{"formula": "the gas-phase reaction SnCl(NMe2)3 → Sn(NMe2)3 + Cl", "xc": "PBE0-D3(BJ)", "Sn-Cl distance to the leaving ligand in the reactant [Å]": 2.371, "total Wiberg-Mayer bond order to the leaving ligand": 0.71, "relaxed force constant of the bond that breaks [N/m]": 177, "Bader charge on the leaving ligand in the reactant [e]": -0.63, "electronic dissociation energy to unrelaxed fragments [kJ/mol]": 394}